Computed values

Task: estimate the r²SCAN result for CaCuGe3 (C2/m, no. 12).
Answer: imaginary part of the dielectric constant due to interband transitions at 3 eV 16 and imaginary part of the dielectric constant due to interband transitions at 5 eV 7.7

Q: What does r²SCAN give for Ag2Sn (I4/mmm, no. 139)?
A: The imaginary part of the dielectric constant due to interband transitions at 3 eV is 13 and the imaginary part of the dielectric constant due to interband transitions at 5 eV is 3.3.